Pd2Al3 [P-3m1], free-standing 1.17 nm thick (10-10) film, 10 atomic layers, both faces Al-terminated
functional: RPBE on rescaled r2SCAN geometries
Fermi-level DOS per atom: 0.274 states/(eV atom)

Cu2Al3 [P-3m1], free-standing 0.74 nm diameter [2-1-10] nanowire, 12 atoms per repeat, as Al7Cu5
functional: DFT-r2SCAN
remark: partly reconstructed from the ideal cut
Fermi-level DOS per atom: 0.320 states/(eV atom)